Calculated properties

At the HSEsol level, TiZnCuCsS<sub>4</sub> [P2] shows a high-frequency dielectric constant of 3.91, a min ω<sub>opt</sub>(Γ) of 42 cm^-1 and a maximum phonon frequency ω<sub>max</sub> at Γ (with NAC) of 488 cm^-1.

At the r2SCAN level, Pb<sub>7</sub>Sb<sub>2</sub>F<sub>20</sub> [P-1] shows a high-frequency dielectric constant of 3.12.

According to r2SCAN, GaScAs<sub>2</sub> [Pmc2<sub>1</sub>] has a high-frequency dielectric constant of 10.33, a min ω<sub>opt</sub>(Γ) of 40 cm^-1, a maximum phonon frequency ω<sub>max</sub> at Γ (with NAC) of 316 cm^-1 and a mean wavenumber of the polar vibrational modes of 186 cm^-1.

At the r2SCAN level, SnCd<sub>5</sub>Li<sub>6</sub>Sb<sub>4</sub> [I-4] shows a high-frequency dielectric constant of 14.47.

According to r2SCAN, VNaO<sub>3</sub> [R3c] has a high-frequency dielectric constant of 5.10, a min ω<sub>opt</sub>(Γ) of 98 cm^-1, a maximum phonon frequency ω<sub>max</sub> at Γ (with NAC) of 935 cm^-1 and a mean wavenumber of the polar vibrational modes of 194 cm^-1.

According to PBEsol+U, TiZrMnK<sub>6</sub>O<sub>4</sub>F<sub>8</sub> [C2/m] has a high-frequency dielectric constant of 3.00, a min ω<sub>opt</sub>(Γ) of 16 cm^-1, a maximum phonon frequency ω<sub>max</sub> at Γ (with NAC) of 781 cm^-1, a max. principal BEC of Zr of 7.71 e and a maximum principal refractive index n<sub>max</sub> of 1.82.

At the r²SCANh level, Ti<sub>7</sub>ZrHg<sub>6</sub>Ba<sub>2</sub>O<sub>24</sub> [R3] shows a high-frequency dielectric constant of 5.77, a min ω<sub>opt</sub>(Γ) of 59 cm^-1 and a maximum phonon frequency ω<sub>max</sub> at Γ (with NAC) of 819 cm^-1.

At the r2SCAN level, SiO<sub>2</sub> [I-43m] shows a high-frequency dielectric constant of 1.88, a min ω<sub>opt</sub>(Γ) of 89 cm^-1, a maximum phonon frequency ω<sub>max</sub> at Γ (with NAC) of 1230 cm^-1 and a mean wavenumber of the polar vibrational modes of 552 cm^-1. In experiments on SiO2 (amorphous), the electronic permittivity is 2.13 (293 K, square of refractive index).

At the r2SCAN level, GeS2 [C2/c] shows a high-frequency dielectric constant of 4.88.

According to HSE06, CaSnC<sub>2</sub>O<sub>6</sub> [R-3] has a high-frequency dielectric constant of 3.20, a min ω<sub>opt</sub>(Γ) of -24 cm^-1 and a maximum phonon frequency ω<sub>max</sub> at Γ (with NAC) of 1566 cm^-1.

At the r2SCAN level, Ga2TaNb3O12 [Cmmm] shows a high-frequency dielectric constant of 7.29, a min. optical phonon freq. of -105 cm^-1, a maximum phonon frequency ω<sub>max</sub> at Γ (with NAC) of 855 cm^-1, a maximum principal refractive index n<sub>max</sub> of 3.26 and a max. principal BEC of Nb of 9.00 e.

At the r²SCANh level, Ti<sub>2</sub>GaLiO<sub>6</sub> [R3] shows a high-frequency dielectric constant of 4.83, a min ω<sub>opt</sub>(Γ) of 200 cm^-1 and a maximum phonon frequency ω<sub>max</sub> at Γ (with NAC) of 849 cm^-1.

At the r2SCAN level, Pb<sub>2</sub>CsI<sub>5</sub> [Cmmm] shows a high-frequency dielectric constant of 5.82.

According to HSE06, TaAlSr<sub>2</sub>N<sub>4</sub> [I-4] has a high-frequency dielectric constant of 4.92, a min ω<sub>opt</sub>(Γ) of 101 cm^-1 and a maximum phonon frequency ω<sub>max</sub> at Γ (with NAC) of 891 cm^-1.

At the r²SCANh level, TiMgO<sub>2</sub>F<sub>2</sub> [Pc] shows a high-frequency dielectric constant of 3.43, a min ω<sub>opt</sub>(Γ) of 110 cm^-1 and a maximum phonon frequency ω<sub>max</sub> at Γ (with NAC) of 857 cm^-1.

According to HSE06, on the structure from r²SCAN, V<sub>3</sub>Ta<sub>3</sub>Ti<sub>2</sub>O<sub>16</sub> [P1] has a high-frequency dielectric constant of 5.30.